First-principles data

Calculations on Cu2Ni5Mn [I4/mmm] with PBEsol+DMFT yield a largest paramagnetic-state d-shell local moment at long times of 3.292 μ_B and a maximum equal-time d-shell moment of 3.505 μ_B. With PBEsol+DMFT, we obtain for Pd2La3O7 [I4/mmm] a largest paramagnetic-state d-shell local moment at long times of 0.229 μ_B, a maximum equal-time d-shell moment of 1.147 μ_B and a quasiparticle mass enhancement 1/Z of 1.431. Calculations on Mn4Sr2Si3Ge [Amm2] (at a pressure of 4 GPa) with PBEsol+DMFT yield a largest paramagnetic-state d-shell local moment at long times of 1.959 μ_B and a maximum equal-time d-shell moment of 2.624 μ_B. Calculations on BaLaFeRuO6 [P-421m] with PBEsol+DMFT yield a largest paramagnetic-state d-shell local moment at long times of 4.248 μ_B and a maximum equal-time d-shell moment of 4.340 μ_B. Calculations on GaCo2PtSc4 [R-3m] with PBEsol+DMFT yield a largest paramagnetic-state d-shell local moment at long times of 0.677 μ_B, a maximum equal-time d-shell moment of 1.554 μ_B and a quasiparticle mass enhancement 1/Z of 2.040. With PBEsol+DMFT, we obtain for Al3Fe4 [I4/mmm] a largest paramagnetic-state d-shell local moment at long times of 1.323 μ_B, a maximum equal-time d-shell moment of 2.099 μ_B and a quasiparticle mass enhancement 1/Z of 2.983. With PBEsol+DMFT, we obtain for cubic Mn7LaO12 (at a pressure of 8 GPa) a largest paramagnetic-state d-shell local moment at long times of 3.948 μ_B and a maximum equal-time d-shell moment of 4.027 μ_B. Calculations on Ga4Ti2Er [I4/mmm] ((001)-plane biaxial strain: +0.5%) with PBEsol+DMFT yield a largest paramagnetic-state d-shell local moment at long times of 0.272 μ_B, a maximum equal-time d-shell moment of 1.657 μ_B and a quasiparticle mass enhancement 1/Z of 1.185. Calculations on NiGeS2 [P4/nmm] with PBEsol+DMFT yield a largest paramagnetic-state d-shell local moment at long times of 0.077 μ_B, a maximum equal-time d-shell moment of 0.922 μ_B and a quasiparticle mass enhancement 1/Z of 1.189. Calculations on NiScO3 [R3c] with PBEsol+DMFT yield a largest paramagnetic-state d-shell local moment at long times of 0.707 μ_B, a maximum equal-time d-shell moment of 1.407 μ_B and a quasiparticle mass enhancement 1/Z of 2.822. With PBEsol+DMFT, we obtain for PbInCo2Ir2Hf2 [P-4m2] a largest paramagnetic-state d-shell local moment at long times of 1.184 μ_B and a maximum equal-time d-shell moment of 1.660 μ_B. Calculations on V2FeS6 [C2/m] (+1% [010] uniaxial strain) with PBEsol+DMFT yield a largest paramagnetic-state d-shell local moment at long times of 0.245 μ_B, a maximum equal-time d-shell moment of 1.762 μ_B and a quasiparticle mass enhancement 1/Z of 1.206.